Computed values

Eu2BN2I (space group P21/m) by HSE06 -> ε_∞ 4.29, optical index n 2.07, Δn 0.040, below-gap reflectance 0.122, high-frequency polarizability α_∞ 17.1 Å³ per formula unit
Sr6GeO8 (space group Fm-3m), at 300 K by r²SCAN -> Λ_median of heat-carrying phonons 51 nm, median v_g of heat-carrying phonons 3.2 km s⁻¹, median lifetime of heat-carrying phonons 13 ps
BiInSeS2 (space group P21/m), holes by r²SCAN + spin-orbit coupling (remark: The undoped crystal's own electrons and holes change the coefficient by 10 μV/K or more up to 10¹⁸ per cm³ at 900 K, and the second set's often at heavier doping and lower temperature too. Those values hang on the gap, and on giving electrons and holes the same relaxation time. r2SCAN usually makes a gap too narrow. HSE06 gives these bands a gap of 1.35 eV) -> Seebeck coefficient S at T = 600 K and doping concentration 1e+18 cm⁻³ 752 μV K⁻¹, Seebeck coefficient S at T = 600 K and doping concentration 1e+19 cm⁻³ 554 μV K⁻¹, Seebeck coefficient S at T = 600 K and doping concentration 1e+20 cm⁻³ 356 μV K⁻¹, Seebeck coefficient S at T = 600 K and doping concentration 1e+21 cm⁻³ 161 μV K⁻¹
Na2Mg2FeH8 (space group Pbam), electrons by r²SCAN + spin-orbit coupling -> highest power factor normalised by the relaxation time at 300 K 12 ×10¹⁰ W/(m K² s), highest power factor normalised by the relaxation time at 600 K 29 ×10¹⁰ W/(m K² s), highest power factor normalised by the relaxation time at 900 K 50 ×10¹⁰ W/(m K² s)
SrZrSi2O7 (space group C2) by r²SCAN -> highest polar longitudinal optical phonon frequency 1087 1/cm
Cu2FeSiS4 (space group I-42m), at 600 K by r²SCAN -> cubic anharmonic force as a percentage of the harmonic force at classical thermal displacements 28, 100 × τ_4ph⁻¹/τ_total⁻¹ for heat-carrying modes 24, percent of lattice heat conduction due to interband phonon tunneling 6
Ag2Mg2TeO6 (space group C2/m), at 300 K by r²SCAN -> Λ_median of heat-carrying phonons 60 nm, median v_g of heat-carrying phonons 3.6 km s⁻¹, median lifetime of heat-carrying phonons 21 ps
Zn4TeSe2S (space group I-42m), holes by HSE06 + spin-orbit coupling -> Seebeck coefficient S at T = 300 K and doping concentration 1e+18 cm⁻³ 453 μV K⁻¹, Seebeck coefficient S at T = 300 K and doping concentration 1e+19 cm⁻³ 269 μV K⁻¹, Seebeck coefficient S at T = 300 K and doping concentration 1e+20 cm⁻³ 133 μV K⁻¹, Seebeck coefficient S at T = 300 K and doping concentration 1e+21 cm⁻³ 45 μV K⁻¹
AuInTe2 (space group I-42m), conduction electrons by r²SCAN + spin-orbit coupling -> Seebeck coefficient S at T = 900 K and doping concentration 1e+18 cm⁻³ -558 μV K⁻¹, Seebeck coefficient S at T = 900 K and doping concentration 1e+19 cm⁻³ -365 μV K⁻¹, Seebeck coefficient S at T = 900 K and doping concentration 1e+20 cm⁻³ -202 μV K⁻¹, Seebeck coefficient S at T = 900 K and doping concentration 1e+21 cm⁻³ -80 μV K⁻¹
MoTe2 (space group P-6m2) by r²SCAN+rVV10 and r²SCAN -> centre wavenumber of the strongest Raman band 177 1/cm, area fraction of the most intense Raman line in per cent 93, scattering efficiency of the strongest Raman line 6000 ×10⁻⁹ per cm per sr, sum of the scattering efficiencies of all Raman lines 6500 ×10⁻⁹ per cm per sr, directionally averaged high-frequency permittivity 14.43 [experimental value: MoTe2 (2H, P63/mmc): electronic permittivity 20.3 (in the basal plane, infrared reflectivity)]
La3Ta2N5Se2 (space group I4/mmm), conduction electrons by r²SCAN + spin-orbit coupling (remark: The undoped crystal's own electrons and holes change the coefficient by 10 μV/K or more up to 10¹⁸ per cm³ at 600 K and up to 10¹⁹ at 900 K, and the second set's often at heavier doping and lower temperature too. Those values hang on the gap, and on giving electrons and holes the same relaxation time. r2SCAN usually makes a gap too narrow. HSE06 gives these bands a gap of 0.72 eV) -> Seebeck coefficient S at T = 900 K and doping concentration 1e+18 cm⁻³ -112 μV K⁻¹, Seebeck coefficient S at T = 900 K and doping concentration 1e+19 cm⁻³ -189 μV K⁻¹, Seebeck coefficient S at T = 900 K and doping concentration 1e+20 cm⁻³ -128 μV K⁻¹, Seebeck coefficient S at T = 900 K and doping concentration 1e+21 cm⁻³ -95 μV K⁻¹
platinum tetrafluoride (PtF4) (space group P2/c) by r²SCAN+rVV10 -> mean phonon frequency ⟨ω⟩ for Pt atoms 184 1/cm, mean phonon frequency ⟨ω⟩ for F atoms 356 1/cm
CaAgPO4 (space group Cmcm) by r²SCAN -> enthalpy of formation -2.40 eV atom⁻¹
chalcopyrite copper aluminum diselenide by r²SCAN -> conduction band edge slope dE_c/dT at 300 K with fixed lattice parameters -0.18 meV/K, fixed-lattice zero-point renormalisation of the conduction band edge -31 meV, conduction band edge shift at 300 K (fixed lattice) -69 meV
CuNbO3F (space group P-1), at 300 K by r²SCAN -> median group velocity v_g of the heat carriers in the most thermally resistive direction 1.5 km s⁻¹, median phonon scattering time for heat-carrying modes in the direction of poorest heat conduction 7.9 ps
3R beta-copper(I) thiocyanate, conduction electrons by r²SCAN + spin-orbit coupling -> Seebeck coefficient S at T = 600 K and doping concentration 1e+18 cm⁻³ -793 μV K⁻¹, Seebeck coefficient S at T = 600 K and doping concentration 1e+19 cm⁻³ -594 μV K⁻¹, Seebeck coefficient S at T = 600 K and doping concentration 1e+20 cm⁻³ -396 μV K⁻¹, Seebeck coefficient S at T = 600 K and doping concentration 1e+21 cm⁻³ -202 μV K⁻¹